Computed values

According to r²SCAN, Ir-site Al at the [11̄0] symmetric tilt Σ3 (112) grain boundary in CsCl-type IrAl (lowest-energy site, one antisite per 0.88 nm²) has a r_min(Al-Ir), measured from the antisite atom of 2.48 angstrom, a d_min(Al-Al) from the antisite atom of 2.66 angstrom, a Bader charge of the antisite Al atom of 1.69 e and a site volume of the Al antisite atom by Voronoi analysis of 14.4 Å^3.